When CrBC (R-3m) is calculated with rev-vdW-DF2, the formation energy is 0.3 eV/atom. We ran MACE-MPA-0 (machine-learned potential) on KBiZr<sub>2</sub>Se<sub>6</sub> (No. 123) and found that its formation energy is -0.9 eV/atom. When Zn<sub>3</sub>SiSe (No. 156) is calculated with GGA-PBEsol, the formation energy is 0.0 eV/atom. We ran AM05 on W<sub>3</sub>Mo<sub>4</sub> (No. 166) (remark: doubtful: it includes the strain energy of another functional's geometry) and found that its formation energy is 0.4 eV/atom. We ran GGA-PBE on tetragonal Cr3AgN (chromium silver nitride) (P-4m2, no. 115) and found that its formation energy is 0.0 eV/atom. When Ge<sub>4</sub>ScBi<sub>3</sub>Te<sub>10</sub> (No. 6) is calculated with GGA-PBEsol, the formation energy is -0.2 eV/atom. When Bi<sub>2</sub>PCl (No. 156) is calculated with LDA, the formation energy is -0.2 eV/atom. We ran GGA-PBEsol on TiTa2Al9 (Fmmm) and found that its formation energy is -0.4 eV/atom. When CsRbLi4Cl6 (C2/m) is calculated with GGA-PBE, the formation energy is -1.9 eV/atom. We ran r²SCAN on cubic perovskite lead metastannate and found that its formation energy is -1.6 eV/atom. We ran LDA on WTa5N6 (C2/m) (remark: doubtful: it includes the strain energy of another functional's geometry) and found that its formation energy is -1.2 eV/atom. When Cs<sub>2</sub>CuScBr<sub>6</sub> (No. 123) is calculated with PET-OMAD-S (machine-learned potential), the formation energy is -1.5 eV/atom. We ran GGA-PBE on Rb<sub>3</sub>NaLi<sub>4</sub>S<sub>4</sub> (No. 215) and found that its formation energy is -0.9 eV/atom. We ran GGA-PBEsol on L12 NbIr<sub>3</sub> and found that its formation energy is -0.6 eV/atom. We ran GGA-PBEsol on Ge<sub>2</sub>SSe (No. 12) and found that its formation energy is -0.3 eV/atom. We ran GGA-PBEsol on Mg6CdO7 (R-3m) and found that its formation energy is -2.5 eV/atom. We ran WC on RbLaAu<sub>4</sub>O<sub>8</sub> (No. 82) (remark: doubtful: it includes the strain energy of another functional's geometry) and found that its formation energy is -1.0 eV/atom. We ran GGA-PBEsol on AlBNAs (No. 160) and found that its formation energy is -0.6 eV/atom. We ran GGA-PBE on Ti<sub>2</sub>TaNbRu<sub>4</sub> (No. 123) and found that its formation energy is -0.5 eV/atom. When Mn<sub>2</sub>Ru<sub>3</sub>Si<sub>3</sub> (No. 55) is calculated with GGA-PBE, the formation energy is -0.4 eV/atom. When Co2NiPt (I4/mmm) is calculated with r2SCAN+rVV10 (remark: doubtful: it includes the strain energy of another functional's geometry), the formation energy is -0.1 eV/atom. We ran GGA-PBEsol on In3Cu5O4 (C2/m) (remark: doubtful: it includes the strain energy of another functional's geometry) and found that its formation energy is -0.4 eV/atom. When TiAg<sub>3</sub> (No. 221) is calculated with GGA-PBEsol, the formation energy is 0.2 eV/atom. We ran PET-OMat-S (machine-learned potential) on Co3Al (P-3m1) (remark: not the ground state) and found that its formation energy is -0.1 eV/atom.